First-principles data

Formula & Symmetry & System & Functional & Remark & net spin magnetisation per cell [μB] & Largest single-site spin moment (m$_{max}$) [μB] \\
\hline
Mg2SiO4 & Fd-3m & Sc substituting for Mg, 1 in 8 & DFT-PBEsol & - & 0.958 & 0.398 \\
Al$_{4}$CdAs$_{4}$Se & R3m, no. 160 & Ge$_{\mathrm{As}}$ center (site 1 of 4), 1 in 16 & DFT (r2SCAN) & doubtful: the moment doesn't fit the electron count, so bands are partly filled on this k-mesh & 0.778 & 0.195 \\
HfScLuO$_{5}$ & Cmc2$_{1}$, no. 36 & vanadium replacing hafnium, 1 in 4 & r2SCAN+rVV10 & - & 1 & 0.819 \\
AuAgCs$_{2}$Cl$_{2}$Br$_{4}$ & I4/mmm, no. 139 & S$_{\mathrm{Cl}}$ center, 1 in 8 & r2SCAN+D4 & - & 1 & 0.628 \\